Formula	Space group	Case	Theory	Seebeck coefficient with 10²⁰ holes per cm³ at 300 K, with scattering in proportion to the density of states [μV/K]
Hg₂SSe	I4̄2d, tetragonal	temperature: 300, bands: hse06, doping: 20	Boltzmann transport with scattering in proportion to the density of states (r2SCAN's bands fitted to HSE06's, with spin-orbit coupling)	-6